DFT results

Task: estimate the RPBE on rescaled r2SCAN geometries result for a freestanding [110]-oriented nanowire, 1.52 nm in diameter, of cubic Rh-Al compound RhAl [Pm3̄m, No. 221] (modeled as a periodic Al₂₉Rh₂₉ cell of 58 atoms) (remark: its moments gain little, and may vanish with more k-points).
Answer: highest atom-resolved magnetic moment 0.09 Bohr magnetons, min. on-site moment μ_min (negative if antiparallel to μ_max) 0.00 Bohr magnetons and net magnetic moment per 58-atom cell (sum of atomic moments) 0.65 Bohr magnetons